S replacing Al at the coincidence heterointerface of RuAl(110) and the N-terminated (111) face of TiN, most favorable segregation site, 1 solute per 1.64 nm², supercell with 13:21 surface cells, rotation angle 11.3°, in-plane strains in TiN of 1.7% and -1.2%
functional: r²SCAN
remark: an idealized interface, with no sites tried inside the TiN
shortest S-Ru distance from the solute: 2.22 Å
shortest S-Al distance from the solute: 2.66 Å
shortest S-N distance from the solute: 2.70 Å
Bader charge of the S solute: -0.53 e
Hirshfeld magnetic moment of the S solute: 0.00 μB
Voronoi volume of the S solute: 12.1 Å³

S substituting for Ru at the metastable form of the coincidence interface of RuAl(110) with O-terminated α-quartz SiO2(0001), most favorable segregation site, 1 solute per 1.26 nm², supercell with 10:6 surface cells, rotation angle 0°, in-plane strains in SiO<sub>2</sub> of 1.1% and -1%
functional: r²SCAN
remark: an idealized interface, with no sites tried inside the SiO2; the partner has distorted; the clean interface may be only metastable; a lower, rearranged form isn't counted; the host has moments that may be an artifact; the interface was relaxed in a higher electronic state
shortest S-Ru distance from the solute: 2.29 Å
shortest S-Al distance from the solute: 2.72 Å
shortest S-O distance from the solute: 2.92 Å
Bader charge of the S solute: -0.64 e
Voronoi volume of the S solute: 17.1 Å³